orthorhombic perovskite yttrium orthocobaltite by r2SCAN+U -> mean lattice thermal conductivity with one isotope of each element at 300 K by the Boltzmann equation in r2SCAN+U 10.87 W/(m K)